DFT results

compound & symmetry & case & theory & remark & result \\
\hline
TaWSe$_4$ & P-6m2, No. 187 & - & PBE+D3(BJ) & - & density of states within about 0.2 eV of the Fermi level 0.431 states/eV per atom; Drude plasma energy (mean over directions) 2.020 eV; Drude plasma energy (in the basal plane) 2.402 eV; Drude plasma energy (along c) 0.838 eV; resistivity times mean free path, ρλ (mean over directions) 32.09 10⁻¹⁶ Ω m²; resistivity times mean free path, ρλ (in the basal plane) 22.43 10⁻¹⁶ Ω m² \\
LaNi2Si3 & P6/mmm & - & DFT (PBEsol) & - & density of states within about 0.2 eV of the Fermi level 0.467 states/eV per atom \\
B2 CuPd & Pm-3m & -2% biaxial strain in the (001) plane & revPBE & doubtful & density of states within about 0.2 eV of the Fermi level 0.695 states/eV per atom; mean in-plane stress, positive in tension -1.268 GPa \\
SrNi$_2$As$_2$ & P4/nmm, No. 129 & - & DFT (PBE) & - & density of states within about 0.2 eV of the Fermi level 0.641 states/eV per atom \\